Simulation summary

Within B3PW91, Y3Sc2AlN6 in Cmmm, no. 65 is found to have a calculated direct gap Eg,dir of 1.721 eV.